Simulation summary

[r²SCAN] tetragonal AgCs2F4: energy of formation = -2.3 eV/atom
[r²SCAN] Y2AlSi (Amm2): energy of formation = -0.7 eV/atom
[r²SCAN] AlGaNi2Ti2Li2 (P-4m2): energy of formation = -0.5 eV/atom
[r²SCAN] SnInAg2 (Amm2): energy of formation = 0.1 eV/atom